| compound | space group | experiment | method | result |
|---|---|---|---|---|
| Nb₃VSe₈ | R3̄m | - | r2SCAN+rVV10 | G 21.6 GPa; E-modulus 54.5 GPa; negative ratio of transverse to axial strain 0.26; mass density 5.93 g/cc; bulk modulus B 34.0 GPa; universal anisotropy factor AU 5.3 |
| Mn₂FeRuN₄ | P1 | - | r2SCAN meta-GGA | n(Mn 3d) per atom summed over filled states 5.3; normalized first moment of the occupied Mn 3d projected density of states about EF -3.39 eV; n(Fe 3d) per atom summed over filled states 6.3; normalized first moment of the occupied Fe 3d projected density of states about EF -3.34 eV; n(Ru 4d) per atom summed over filled states 6.4; normalized first moment of the occupied Ru 4d projected density of states about EF -3.75 eV |
| La₂ZnSe₄ | Fd3̄m | La2ZnSe4 (phase not stated): density 5.68 g/cm³ (calculated (crystallographic) density) | r2SCAN+rVV10 | G 19.8 GPa; E-modulus 53.1 GPa; negative ratio of transverse to axial strain 0.34; mass density 5.22 g/cc; bulk modulus B 55.4 GPa; universal anisotropy factor AU 0.02 |
| GdAu₂Zn₃ | P6/mmm | - | r2SCAN meta-GGA | interband part of Im ε(ω) at a photon energy of 0.5 eV 90; interband part of Im ε(ω) at a photon energy of 0.75 eV 64; interband part of Im ε(ω) at a photon energy of 1 eV 33; interband part of Im ε(ω) at a photon energy of 1.25 eV 21; interband part of Im ε(ω) at a photon energy of 1.5 eV 17; interband part of Im ε(ω) at a photon energy of 2 eV 12 |
| TiNbS₄ | C2/m | - | r2SCAN+rVV10 | G 33.4 GPa; E-modulus 80.6 GPa; negative ratio of transverse to axial strain 0.21; mass density 3.85 g/cc; bulk modulus B 36.6 GPa; universal anisotropy factor AU 3.9 |
| Ni14SiP | P4/mmm | - | r2SCAN meta-GGA | total magnetic moment per atom 0.46 μB per atom |
| AuScSnSeS₂ | Cmcm | - | r2SCAN shifted to the HSE06 gap | computed absorption onset relative to the band gap 1.03 eV; direct-transition absorption onset at α = 10 × 10⁴ cm⁻¹ 1.90 eV; coefficient of direct absorption for 589 nm light 24 per μm; ideal solar cell efficiency for a 0.5 μm thick absorber with direct absorption only 8.3 % |
| Hf₃Rh₂Sn₃ | P6̄2m | - | r2SCAN meta-GGA | mean atomic volume 19.8 Å³/atom |
| KCuPdS₅ | P2₁/m | - | r2SCAN meta-GGA | Vzz(K) 0.89 ×10²¹ V/m²; ηQ(K) 0.55; magnitude of the K quadrupole coupling constant 1.30 MHz; highest K NQR frequency 0.683 MHz; Vzz(Cu) 2.32 ×10²¹ V/m²; ηQ(Cu) 0.14 |
| LaPt₃Ge | Cmcm | - | r2SCAN meta-GGA | absorption cross section per unit volume of a small sphere in water from 400 to 700 nm 15 μm²/μm³; absorption cross section per unit volume of a small sphere in water from 700 to 1350 nm 5.3 μm²/μm³ |
| CoCrCl6 | C2 | - | r2SCAN+U+rVV10 | n(Co 3d) per atom summed over filled states 7.4; occupied Co 3d band center relative to the valence band maximum -2.55 eV; n(Cr 3d) per atom summed over filled states 4.5; occupied Cr 3d band center relative to the valence band maximum -2.16 eV; n(Cl 3p) per atom summed over filled states 5.4; occupied Cl 3p band center relative to the valence band maximum -2.31 eV |
| Sr₄Ag₃In | Pmm2 | - | r2SCAN meta-GGA | G 12.4 GPa; E-modulus 32.6 GPa; negative ratio of transverse to axial strain 0.31; mass density 5.00 g/cc; bulk modulus B 28.3 GPa; universal anisotropy factor AU 0.98 |